Relaxed structures from a DFT study of Si2H6 adsorbed on Si-terminated NbSi2(10-12) precovered with 13.7 Si per nm²

They can include metastable forms and reference structures, such as a clean host or a free molecule. Learned potentials proposed many of the starting structures, and made any amorphous part.

A slab (H6Nb27Si83), relaxed in rev-vdW-DF2 with the first 45 atoms held:
116
Lattice="14.3393 0 0 -4.658 10.7008 0 0 0 27.5" pbc="T T F"
Si 10.837 1.617 6
Si 6.56 2.243 6.037
Si -0.275 5.184 6
Si 9.787 5.81 6.037
Si 2.952 8.751 6
Si -1.325 9.377 6.037
Si 13.782 0.504 6.487
Si 2.67 4.071 6.487
Si 5.897 7.638 6.487
Nb 8.364 0.541 6.881
Si 4.105 1.081 6.863
Nb 11.592 4.108 6.881
Si 7.332 4.648 6.863
Nb 0.479 7.674 6.881
Si 10.559 8.215 6.863
Nb 0.284 2.986 7.313
Nb 3.511 6.553 7.313
Nb 6.738 10.12 7.313
Nb 1.702 0.082 7.744
Nb 4.929 3.648 7.744
Nb 8.156 7.215 7.744
Si 9.119 3.031 7.763
Si -1.993 6.598 7.763
Si 1.234 10.165 7.763
Si 12.238 1.901 8.138
Si 1.126 5.468 8.138
Si 4.353 9.035 8.138
Si 6.803 2.023 8.588
Si 2.526 2.649 8.626
Si 10.03 5.59 8.588
Si 5.753 6.216 8.626
Si -1.082 9.157 8.588
Si 8.981 9.783 8.626
Si 9.748 0.911 9.076
Si -1.364 4.478 9.076
Si 1.863 8.045 9.076
Nb 4.331 0.947 9.47
Si 0.071 1.487 9.451
Nb 7.558 4.514 9.47
Si 3.298 5.054 9.451
Nb 10.785 8.081 9.47
Si 6.525 8.621 9.451
Nb 10.589 3.393 9.901
Nb -0.523 6.96 9.901
Nb 2.704 10.526 9.901
Nb 11.998 0.483 10.326
Si 5.082 3.426 10.307
Nb 0.889 4.068 10.346
Si 8.328 7.01 10.327
Nb 4.113 7.635 10.322
Si -2.806 10.552 10.32
Si 8.213 2.277 10.7
Si 11.464 5.84 10.704
Si 0.314 9.426 10.701
Si 5.941 5.976 11.135
Si 2.789 2.441 11.173
Si 12.856 3.058 11.155
Si 1.728 6.637 11.162
Si 9.243 9.55 11.171
Si 4.931 10.171 11.187
Si 9.009 4.883 11.603
Si 5.752 1.339 11.671
Si -2.138 8.413 11.659
Nb 0.311 1.326 12.123
Si 10.41 1.905 12.112
Nb 3.543 4.957 12.067
Si -0.747 5.501 12.116
Si 2.49 9.039 12.105
Nb 6.747 8.488 12.156
Nb 3.336 0.239 12.422
Nb 6.585 3.793 12.402
Nb 9.772 7.343 12.513
Si 12.217 0.192 12.904
Si 1.227 3.778 12.879
Nb 11.205 4.436 12.93
Si 4.221 7.478 12.921
Nb 0.085 8.034 12.921
Nb 7.997 0.865 12.964
Si 7.467 6.15 13.069
Si 4.284 2.688 13.255
Si -3.558 9.686 13.362
Si 8.853 3.316 13.547
Si 12.778 2.503 13.572
Si 1.003 10.433 13.563
Si 1.718 6.027 13.674
Si -2.215 6.794 13.751
Si 5.335 10.125 13.824
Si 8.474 8.693 14.375
Si 1.579 1.943 14.452
Si 4.368 5.616 14.53
Si 6.024 7.66 14.62
Si -1.533 9.761 14.744
Si 13.978 0.36 14.773
Si 6.797 4.779 14.941
Si 8.881 6.262 15.084
Si 3.797 1.343 15.211
Si 1.464 7.87 15.202
Si 3.256 9.53 15.244
Si 0.793 4.191 15.28
Si -1.723 4.043 15.374
Si 6.689 0.8 15.536
Si 8.803 1.928 15.505
Si 10.075 4.19 15.519
Si -0.979 7.669 15.634
Si 10.786 0.644 15.791
Si 2.464 5.822 16.134
Si 12.826 1.759 16.378
Si 5.31 9.158 16.385
H 10.48 8.373 16.957
H 7.109 6.662 17.803
H 8.725 9.831 17.792
Si 9.602 8.664 18.134
H 9.077 5.557 18.704
Si 8.274 6.817 18.726
H -3.863 9.055 19.283
H 7.748 7.027 20.11

A slab (H6Nb27Si83), relaxed in rev-vdW-DF2 with the first 45 atoms held:
116
Lattice="14.3393 0 0 -4.658 10.7008 0 0 0 27.5" pbc="T T F"
Si 10.837 1.617 6
Si 6.56 2.243 6.037
Si -0.275 5.184 6
Si 9.787 5.81 6.037
Si 2.952 8.751 6
Si -1.325 9.377 6.037
Si 13.782 0.504 6.487
Si 2.67 4.071 6.487
Si 5.897 7.638 6.487
Nb 8.364 0.541 6.881
Si 4.105 1.081 6.863
Nb 11.592 4.108 6.881
Si 7.332 4.648 6.863
Nb 0.479 7.674 6.881
Si 10.559 8.215 6.863
Nb 0.284 2.986 7.313
Nb 3.511 6.553 7.313
Nb 6.738 10.12 7.313
Nb 1.702 0.082 7.744
Nb 4.929 3.648 7.744
Nb 8.156 7.215 7.744
Si 9.119 3.031 7.763
Si -1.993 6.598 7.763
Si 1.234 10.165 7.763
Si 12.238 1.901 8.138
Si 1.126 5.468 8.138
Si 4.353 9.035 8.138
Si 6.803 2.023 8.588
Si 2.526 2.649 8.626
Si 10.03 5.59 8.588
Si 5.753 6.216 8.626
Si -1.082 9.157 8.588
Si 8.981 9.783 8.626
Si 9.748 0.911 9.076
Si -1.364 4.478 9.076
Si 1.863 8.045 9.076
Nb 4.331 0.947 9.47
Si 0.071 1.487 9.451
Nb 7.558 4.514 9.47
Si 3.298 5.054 9.451
Nb 10.785 8.081 9.47
Si 6.525 8.621 9.451
Nb 10.589 3.393 9.901
Nb -0.523 6.96 9.901
Nb 2.704 10.526 9.901
Nb 11.998 0.482 10.326
Si 5.083 3.427 10.308
Nb 0.889 4.068 10.346
Si 8.328 7.011 10.328
Nb 4.113 7.635 10.321
Si -2.807 10.551 10.319
Si 8.213 2.277 10.7
Si 11.465 5.84 10.705
Si 0.313 9.426 10.7
Si 5.942 5.976 11.138
Si 2.79 2.442 11.172
Si 12.856 3.057 11.153
Si 1.728 6.638 11.161
Si 9.243 9.549 11.172
Si 4.931 10.17 11.187
Si 9.01 4.884 11.605
Si 5.751 1.341 11.67
Si -2.138 8.412 11.659
Nb 0.312 1.327 12.12
Si 10.409 1.904 12.111
Nb 3.542 4.957 12.066
Si -0.748 5.501 12.117
Si 2.49 9.038 12.105
Nb 6.747 8.488 12.156
Nb 3.334 0.24 12.421
Nb 6.584 3.793 12.404
Nb 9.773 7.343 12.512
Si 12.218 0.191 12.905
Si 1.229 3.775 12.88
Nb 11.206 4.432 12.932
Si 4.22 7.477 12.919
Nb 0.085 8.035 12.918
Nb 7.995 0.864 12.962
Si 7.474 6.15 13.076
Si 4.282 2.688 13.255
Si -3.558 9.685 13.365
Si 8.853 3.312 13.545
Si 12.784 2.504 13.564
Si 1.001 10.435 13.56
Si 1.712 6.025 13.671
Si -2.215 6.792 13.751
Si 5.336 10.129 13.824
Si 8.474 8.687 14.375
Si 1.576 1.938 14.452
Si 4.365 5.615 14.529
Si 6.018 7.66 14.616
Si -1.527 9.757 14.74
Si 13.972 0.351 14.776
Si 6.785 4.779 14.943
Si 8.846 6.262 15.127
Si 3.795 1.341 15.211
Si 1.463 7.868 15.198
Si 3.247 9.534 15.232
Si 0.791 4.188 15.279
Si -1.724 4.017 15.388
Si 6.685 0.804 15.535
Si 8.804 1.922 15.499
Si 10.066 4.187 15.515
Si -0.972 7.664 15.626
Si 10.784 0.635 15.797
Si 2.462 5.821 16.131
Si 12.825 1.737 16.397
Si 5.293 9.155 16.375
H 10.266 9.017 16.871
H 10.976 6.906 17.839
H 7.345 6.982 17.999
Si 10.3 8.207 18.131
Si 8.132 7.83 18.946
H -3.226 8.954 19.14
H 7.415 9.127 19.139
H 8.209 7.124 20.261

A slab (H6Nb27Si83), relaxed in rev-vdW-DF2 with the first 45 atoms held:
116
Lattice="14.3393 0 0 -4.658 10.7008 0 0 0 27.5" pbc="T T F"
Si 10.837 1.617 6
Si 6.56 2.243 6.037
Si -0.275 5.184 6
Si 9.787 5.81 6.037
Si 2.952 8.751 6
Si -1.325 9.377 6.037
Si 13.782 0.504 6.487
Si 2.67 4.071 6.487
Si 5.897 7.638 6.487
Nb 8.364 0.541 6.881
Si 4.105 1.081 6.863
Nb 11.592 4.108 6.881
Si 7.332 4.648 6.863
Nb 0.479 7.674 6.881
Si 10.559 8.215 6.863
Nb 0.284 2.986 7.313
Nb 3.511 6.553 7.313
Nb 6.738 10.12 7.313
Nb 1.702 0.082 7.744
Nb 4.929 3.648 7.744
Nb 8.156 7.215 7.744
Si 9.119 3.031 7.763
Si -1.993 6.598 7.763
Si 1.234 10.165 7.763
Si 12.238 1.901 8.138
Si 1.126 5.468 8.138
Si 4.353 9.035 8.138
Si 6.803 2.023 8.588
Si 2.526 2.649 8.626
Si 10.03 5.59 8.588
Si 5.753 6.216 8.626
Si -1.082 9.157 8.588
Si 8.981 9.783 8.626
Si 9.748 0.911 9.076
Si -1.364 4.478 9.076
Si 1.863 8.045 9.076
Nb 4.331 0.947 9.47
Si 0.071 1.487 9.451
Nb 7.558 4.514 9.47
Si 3.298 5.054 9.451
Nb 10.785 8.081 9.47
Si 6.525 8.621 9.451
Nb 10.589 3.393 9.901
Nb -0.523 6.96 9.901
Nb 2.704 10.526 9.901
Nb 11.998 0.482 10.326
Si 5.082 3.426 10.307
Nb 0.889 4.068 10.346
Si 8.329 7.012 10.329
Nb 4.113 7.635 10.321
Si -2.808 10.551 10.319
Si 8.213 2.276 10.699
Si 11.465 5.841 10.703
Si 0.313 9.426 10.701
Si 5.941 5.976 11.139
Si 2.789 2.442 11.17
Si 12.856 3.058 11.157
Si 1.727 6.638 11.162
Si 9.242 9.548 11.173
Si 4.93 10.17 11.188
Si 9.01 4.888 11.606
Si 5.752 1.339 11.669
Si -2.139 8.413 11.659
Nb 0.311 1.326 12.12
Si 10.411 1.903 12.111
Nb 3.541 4.957 12.067
Si -0.748 5.502 12.117
Si 2.491 9.038 12.105
Nb 6.744 8.487 12.155
Nb 3.335 0.241 12.419
Nb 6.585 3.791 12.4
Nb 9.771 7.345 12.515
Si 12.217 0.188 12.904
Si 1.228 3.774 12.882
Nb 11.209 4.433 12.925
Si 4.216 7.475 12.919
Nb 0.084 8.034 12.92
Nb 7.994 0.864 12.964
Si 7.471 6.149 13.079
Si 4.283 2.69 13.249
Si -3.554 9.687 13.364
Si 8.856 3.313 13.539
Si 12.777 2.5 13.573
Si 1.002 10.433 13.56
Si 1.709 6.024 13.673
Si -2.218 6.794 13.752
Si 5.329 10.12 13.822
Si 1.581 1.934 14.449
Si 8.468 8.687 14.372
Si 4.362 5.618 14.534
Si 6.011 7.668 14.617
Si -1.521 9.763 14.738
Si 13.974 0.358 14.771
Si 6.763 4.763 14.932
Si 3.808 1.344 15.205
Si 8.784 6.268 15.164
Si 1.462 7.87 15.203
Si 0.787 4.184 15.282
Si 3.248 9.537 15.258
Si -1.735 4.042 15.377
Si 6.685 0.811 15.534
Si 8.802 1.938 15.505
Si 10.054 4.208 15.501
Si -0.977 7.67 15.633
Si 10.775 0.64 15.787
Si 2.456 5.82 16.131
Si 12.81 1.756 16.372
Si 5.304 9.156 16.392
H 10.417 8.483 16.677
H 1.605 1.259 17.694
Si 10.069 9.007 18.034
H 8.631 9.424 18.022
H -1.435 10.357 18.544
Si 1.795 0.096 18.613
H 10.236 7.889 19.013
H 1.493 0.535 20.008

A slab (H6Nb27Si83), relaxed in rev-vdW-DF2 with the first 45 atoms held:
116
Lattice="14.3393 0 0 -4.658 10.7008 0 0 0 27.5" pbc="T T F"
Si 10.837 1.617 6
Si 6.56 2.243 6.037
Si -0.275 5.184 6
Si 9.787 5.81 6.037
Si 2.952 8.751 6
Si -1.325 9.377 6.037
Si 13.782 0.504 6.487
Si 2.67 4.071 6.487
Si 5.897 7.638 6.487
Nb 8.364 0.541 6.881
Si 4.105 1.081 6.863
Nb 11.592 4.108 6.881
Si 7.332 4.648 6.863
Nb 0.479 7.674 6.881
Si 10.559 8.215 6.863
Nb 0.284 2.986 7.313
Nb 3.511 6.553 7.313
Nb 6.738 10.12 7.313
Nb 1.702 0.082 7.744
Nb 4.929 3.648 7.744
Nb 8.156 7.215 7.744
Si 9.119 3.031 7.763
Si -1.993 6.598 7.763
Si 1.234 10.165 7.763
Si 12.238 1.901 8.138
Si 1.126 5.468 8.138
Si 4.353 9.035 8.138
Si 6.803 2.023 8.588
Si 2.526 2.649 8.626
Si 10.03 5.59 8.588
Si 5.753 6.216 8.626
Si -1.082 9.157 8.588
Si 8.981 9.783 8.626
Si 9.748 0.911 9.076
Si -1.364 4.478 9.076
Si 1.863 8.045 9.076
Nb 4.331 0.947 9.47
Si 0.071 1.487 9.451
Nb 7.558 4.514 9.47
Si 3.298 5.054 9.451
Nb 10.785 8.081 9.47
Si 6.525 8.621 9.451
Nb 10.589 3.393 9.901
Nb -0.523 6.96 9.901
Nb 2.704 10.526 9.901
Nb 11.998 0.482 10.326
Si 5.083 3.427 10.309
Nb 0.889 4.068 10.346
Si 8.328 7.011 10.327
Nb 4.113 7.635 10.322
Si -2.806 10.551 10.319
Si 8.212 2.277 10.7
Si 11.465 5.84 10.704
Si 0.313 9.426 10.702
Si 5.942 5.976 11.138
Si 2.79 2.442 11.172
Si 12.856 3.057 11.155
Si 1.727 6.638 11.162
Si 9.243 9.55 11.171
Si 4.93 10.171 11.187
Si 9.01 4.884 11.604
Si 5.752 1.34 11.671
Si -2.138 8.412 11.659
Nb 0.312 1.327 12.12
Si 10.409 1.903 12.11
Nb 3.542 4.957 12.066
Si -0.748 5.501 12.117
Si 2.489 9.038 12.105
Nb 6.746 8.488 12.154
Nb 3.335 0.24 12.421
Nb 6.584 3.794 12.406
Nb 9.773 7.344 12.511
Si 12.216 0.191 12.903
Si 1.228 3.777 12.88
Nb 11.206 4.432 12.928
Si 4.22 7.478 12.921
Nb 0.084 8.034 12.922
Nb 7.996 0.862 12.964
Si 7.474 6.152 13.075
Si 4.283 2.688 13.256
Si -3.557 9.688 13.361
Si 8.854 3.311 13.543
Si 12.784 2.503 13.569
Si 1.002 10.434 13.563
Si 1.714 6.026 13.673
Si -2.219 6.792 13.752
Si 5.334 10.123 13.824
Si 1.58 1.939 14.449
Si 8.473 8.696 14.365
Si 4.368 5.615 14.528
Si 6.023 7.659 14.617
Si -1.528 9.759 14.74
Si 13.974 0.358 14.77
Si 6.794 4.786 14.948
Si 8.861 6.271 15.117
Si 3.798 1.341 15.212
Si 1.46 7.867 15.204
Si 3.254 9.526 15.247
Si 0.791 4.187 15.28
Si -1.726 4.028 15.384
Si 6.691 0.799 15.538
Si 8.807 1.925 15.502
Si 10.068 4.189 15.506
Si -0.983 7.667 15.635
Si 10.785 0.635 15.794
Si 2.462 5.819 16.131
Si 12.824 1.745 16.388
Si 5.307 9.15 16.386
H 10.433 8.809 16.773
H 8.366 9.364 17.919
Si 9.718 8.744 18.086
H 8.348 5.834 18.223
H 10.757 5.756 18.541
Si 9.515 6.528 18.848
H -3.842 9.552 19.073
H 9.314 6.542 20.329
